First-principles data

underdense amorphous InGaZnO<sub>4</sub> of density 5.53 g/cm³, O atom (bonded to 1 In, 1 Ga and 1 Zn; 3.24 Å from the defect) at an O vacancy (charge +2; the missing O was bonded to 2 In and 1 Ga; nearest metals In at 2.5 Å, Ga at 3.0 Å, In at 3.0 Å, Zn at 3.1 Å and In at 3.3 Å) by r2SCAN (remark: such values missed their lab check; a learned potential made the glass) → ¹⁷O quadrupole coupling C_Q (eQV_zz/h) 4.48 MHz, asymmetry η<sub>Q</sub> of the quadrupole coupling tensor 0.45